Calculated properties

r²SCAN+rVV10 gives bis(tert-butylimido)bis(dimethylamido)molybdenum adsorbed on a full inhibitor layer of bis(dimethylamino)dimethylsilane (bound by SiMe2(NMe2)2 → SiC4H12N* + C2H6N*; 1.1 per nm²), less one molecule per cell, on bare TiN(100) (1.78 nm² cell) a minimum N(molecule)–Ti(surface) distance of 1.93 Å, a vertical distance of the precursor's Mo above the undisturbed layer's highest heavy atom of -0.7 Å and a q_Bader of the adsorbed molecule of -1.19 e.